First-principles data

r2SCAN gives an O atom (bonded to 3 Ga at 1.84 to 1.96 Å) in non-crystalline InGaZnO<sub>4</sub> (sample 7, generated by quenching, no defect introduced) (remark: such values missed their lab check; a learned potential made the glass) a ¹⁷O C_Q of 4.83 MHz and a η<sub>Q</sub> of 0.41. r2SCAN gives the P<sub>Si</sub>–Mg<sub>Si</sub> center in beta-Si<sub>3</sub>N<sub>4</sub> (q = -1) (remark: such values missed their lab check) a N 1s E<sub>B</sub>(defective) − E<sub>B</sub>(pristine) in the initial-state picture for an atom 3.3 Å from the defect centre of -2.27 eV, an initial-state contribution to the Si 2p XPS binding-energy shift from the pristine crystal, averaged over 2 atoms 3.3 Å from the defect centre of -0.10 eV, an initial-state contribution to the Si 2p XPS binding-energy shift from the pristine crystal, averaged over 2 atoms 3.4 Å from the defect centre of -1.03 eV, a N 1s E<sub>B</sub>(defective) − E<sub>B</sub>(pristine) in the initial-state picture for an atom 3.4 Å from the defect centre of -0.46 eV, a Si 2p E<sub>B</sub>(defective) − E<sub>B</sub>(pristine) in the initial-state picture for an atom 3.9 Å from the defect centre of -0.06 eV and an initial-state contribution to the Si 2p XPS binding-energy shift from the pristine crystal, averaged over 2 atoms 4.0 Å from the defect centre of -1.00 eV. rev-vdW-DF2//r2SCAN+rVV10 gives 2,2,6,6-tetramethyl-3,5-heptanedione (enol) adsorbed on amorphous SiO2 with 4.1 Si-CH3 per nm² (molecularly adsorbed at 0.34 per nm²) (remark: not checked against measurements; one small patch, and a learned potential made the glass; at best metastable, as a reacted form is lower in r2SCAN+rVV10) an energy of adsorption, negative when adsorption is favorable of -0.63 eV. PBEsol predicts that wurtzite-type AlN with yttrium substituted on 8.33% of the cation sites ((0001) film, +1% epitaxial strain, one Al<sub>44</sub>Y<sub>4</sub>N<sub>48</sub> SQS supercell) (remark: the same calculation in r2SCAN+rVV10 missed its lab check) has an electronic dielectric constant in the basal plane of 4.87 and an out-of-plane optical dielectric constant (parallel to c) of 5.07. LAK + Boltzmann transport gives bcc Mo(100) with 8.2 N atoms per nm², deposited at random and annealed (mean of 2 samples, 159 Å² surface cell) (remark: the same calculation in r2SCAN missed its lab check; the bare face reconstructs in this cell) a diffuse scattering fraction 1 - p (0 for specular scattering) of 0.669 and a dρ/d(1/t) per surface in the thick-film limit of 9.00 μΩ cm nm. HSE06 + Boltzmann transport with a constant mean free path predicts that Pd<sub>2</sub>SrP<sub>2</sub> (space group No. 139) (DFT-r2SCAN optimised crystal structure) (remark: the same calculation in r2SCAN missed its lab check; the mean Hall coefficient's sign depends on the scattering that is assumed) has an ordinary low-field Hall coefficient R<sub>H</sub> for B ∥ a at 295 K (negative for electrons) of 0.241 ×10⁻¹⁰ m³/C, a R<sub>H</sub> (ordinary, B → 0, B ∥ c, T = 295 K, negative if electron-like) of 0.254 ×10⁻¹⁰ m³/C and an ordinary Hall effect (OHE) coefficient averaged over orientations at 295 K (weak field, negative for electrons) of 0.245 ×10⁻¹⁰ m³/C. RPBE at r2SCAN's lattice gives interstitial Fe next to interstitial H in diamond cubic Si (space group Fd-3m) (charge +1, Cs symmetry) an average distance between the defect H and its 2 neighbouring Si atoms in a supercell of 64 lattice sites sampled at a single k-point of 1.675 Å. r2SCAN gives S substituting for Ti at the coincidence interface of C54 TiSi2(001) with Ti-terminated TiN(111) (one solute atom per 1.38 nm², matched at 7:19 surface cells, rotated by 4.2°, TiN strained by -3.1% and -3.6%, with a the shortest axis and c the longest) (remark: this method missed its lab check; an idealized interface, with no sites tried inside the TiN; may not be fully relaxed; the host has moments that may be an artifact; the interface was relaxed in a higher electronic state; the conductor would break within itself first) a free-surface minus interface segregation energy per solute atom (Rice-Wang, negative = embrittling), with the solute on the TiN fracture surface of -3.16 eV and a change in ideal work of separation per unit area on solute segregation, solute remaining on the TiN surface of -0.37 J m⁻².